## triclinic C$_{17}$H$_{14}$CuN$_3$S [P$\bar{1}$]
r2SCAN+rVV10 results
electron occupation of the 2p subshell per nitrogen atom: 3.5
N 2p-band center vs. VBM (occupied states): -4.94 eV
electron occupation of the 1s subshell per hydrogen atom: 0.7
H 1s-band center vs. VBM (occupied states): -6.66 eV
electron occupation of the 3d subshell per copper atom: 9.7
Cu 3d-band center vs. VBM (occupied states): -1.38 eV

## tetragonal NiRhPtAl [I$\bar{4}$m2]
DFT (r2SCAN) results
electron occupation of the 3d subshell per nickel atom: 8.7
centroid of the occupied Ni 3d PDOS (E$_F$ = 0): -2.27 eV
electron occupation of the 4d subshell per rhodium atom: 8.5
centroid of the occupied Rh 4d PDOS (E$_F$ = 0): -2.72 eV
electron occupation of the 5d subshell per platinum atom: 9.0
centroid of the occupied Pt 5d PDOS (E$_F$ = 0): -3.99 eV